Calculated properties

## Si: silicon with 1 As and 2 Ga added, and 1 Si removed, structure 879892
DFT (r2SCAN) results
energy referenced to the starting point: -0.52 eV

## HfO2: polar orthorhombic HfO2 with 1 N, 1 Zr and 3 H added, and 1 Hf and 1 O removed, in charge state +2, structure 8818d4
PBEsol results
energy referenced to the starting point: -0.08 eV